crystal	system	method	remark	internuclear distance r between the attacked silicon and the oxygen of the attacking molecule [Å]
hydrogenated amorphous SiCN with 39 atomic percent hydrogen (simulated as Si36N22C28H54)	reaction Si-H + H2O → Si-OH + H2 of one molecule with one Si-H bond, at one 1.5 Å bond picked for a low transition state, with the attacked Si bonded to 1 H, 1 N and 2 C, and the leaving H to 1 Si, in the product	r2SCAN+rVV10	the glass is a bond-switching model	1.66